Within r2SCAN, an isolated sheet of I2LaTe2 (lattice fixed to that of HfTe2I2) is found to have an average nearest-neighbor distance of 2.913 angstrom, an out-of-plane distance between the outermost atoms of 4.702 angstrom and a mean bond length between the La site and its 8 nearest neighbours of 3.242 angstrom.